Calculations on Mo2S3Se (No. 12) with DFT (LDA) (remark: doubtful) yield a m_e* of 0.56 m_0.
Calculations on InAlO3 (No. 155) with DFT-PBEsol yield a m_e* of 0.26 m_0.
Calculations on BaRuBi2 (No. 139) with DFT (r2SCAN) yield a calculated VBM–CBM gap of 0.00 eV.
With CHGNet 0.3.0 (machine-learned potential), we obtain for SnSi3Ge4 (Cm) (Cm order with 42% unlike pairs) an energy relative to the Cm ordering with 33% unlike pairs of 4.218 meV/atom.